DFT results

| Crystal | System | Functional | Remark | ¹⁷O quadrupolar coupling constant C_Q [MHz] |
|---|---|---|---|---|
| low-density amorphous structure of InGaZnO4 at 5.24 grams per cubic centimetre | O atom (bonded to 3 In and 1 Ga; 3.06 Å from the defect) at interstitial H (charge +1; as a hydroxyl; nearest metals Zn at 2.4 Å, Zn at 2.4 Å, In at 2.7 Å, In at 2.7 Å and In at 2.7 Å) | LAK on r2SCAN geometries | such values missed their lab check; a learned potential made the glass | -2.20 |